First-principles data

| crystal | space group | theory | shear elastic modulus [GPa] | Young's modulus E [GPa] | experiment |
|---|---|---|---|---|---|
| Mg6Co5Zn | Imma | DFT-PBEsol | 53 | 129 | - |
| beta-LiAsSe$_{2}$ | - | r²SCAN+rVV10 | 18 | 43 | - |
| Zn$_{2}$Tc$_{3}$W$_{7}$Hf$_{4}$ | P4/mmm | DFT-r2SCAN | 100 | 258 | - |
| MnMo$_{3}$ | P4/nmm | DFT-r2SCAN | 104 | 267 | - |
| cubic BaSi$_{2}$ | - | r²SCAN+rVV10 | 39 | 96 | - |
| Sn$_{3}$CoFe$_{2}$Zr$_{3}$ | P$\bar{6}$2m | DFT-r2SCAN | 68 | 173 | - |
| Mo$_{2}$AlFeNa$_{2}$O$_{10}$ | P$\bar{1}$ | r²SCAN+U | 62 | 157 | - |
| wurtzite LiCl | - | DFT-r2SCAN | 9 | 25 | LiCl (NaCl structure, Fm-3m): Young's modulus = 47.97 GPa (polycrystal, 298 K, Voigt-Reuss-Hill average of single-crystal constants, from single-crystal elastic constants); LiCl (rock salt, Fm-3m): shear modulus = 19.23 GPa (295 K, Hill average of single-crystal constants, ultrasonic pulse) |
| Al$_{3}$Pt$_{2}$Si | P4/nmm | DFT-r2SCAN | 34 | 94 | - |
| Ni$_{9}$Ge | Cmmm | DFT-r2SCAN | 95 | 247 | - |
| Co$_{2}$FeMn$_{2}$ | R$\bar{3}$m | DFT-r2SCAN | 70 | 179 | - |
| Sc3Rh3SiP2 | P-62m | DFT-r2SCAN | 81 | 209 | - |
| LiB2C5N | Pnma | DFT-r2SCAN | 97 | 234 | - |
| SnHgK$_{2}$ | Cmcm | DFT-r2SCAN | 8 | 21 | - |
| VCeO$_{4}$ | C2/m | DFT-r2SCAN | 38 | 100 | - |
| Mn5FeGe2 | P-4m2 | DFT-r2SCAN | 68 | 162 | - |
| GeSb$_{4}$Te$_{4}$ | P$\bar{3}$m1 | r²SCAN+D4 | 23 | 56 | - |
| PbPuTe2 | R-3m | r²SCAN+rVV10 | 22.6 | 58 | - |
| double perovskite MnNiLu$_{2}$O$_{6}$ | - | r²SCAN+U | 96 | 248 | - |
| UMn$_{6}$O$_{12}$ | P$\bar{1}$ | DFT-r2SCAN | 58 | 149 | - |
| CrO$_{2}$H | Pmn2$_{1}$ | r²SCAN+U | 115 | 286 | - |
| MgThN2 | Pnma | DFT-r2SCAN | 82.1 | 210 | - |
| Li$_{2}$C$_{2}$O$_{4}$·8H$_{2}$O | P$\bar{1}$ | r²SCAN+rVV10 | 15.5 | 39.1 | - |
| C14 Be$_{2}$Fe | P6$_{3}$/mmc | DFT-r2SCAN | 157 | 351 | - |
| CaMn4Fe3O12 | Im-3 | DFT-r2SCAN | 92 | 239 | - |
| Mn$_{5}$Mo$_{3}$Hf$_{4}$ | P$\bar{6}$m2 | DFT-r2SCAN | 75 | 186 | - |
| VSI | C2/m | r²SCAN+rVV10 | 19 | 47 | - |
| WVC$_{2}$ | P6$_{3}$/mmc | DFT-r2SCAN | 200.3 | 503 | - |
| Ca$_{4}$HfSi$_{4}$O$_{14}$·5H$_{2}$O | P1 | r²SCAN+rVV10 | 47 | 119 | - |
| HfHO | P$\bar{4}$m2 | DFT-r2SCAN | 76 | 200 | - |
| cubic CdTe | - | r²SCAN+rVV10 | 14 | 37 | shear modulus = 13.9 GPa (polycrystal), Young's modulus = 36.52 GPa (cubic) |
| ZnSiN2 | R-3m | DFT-r2SCAN | 136 | 346 | - |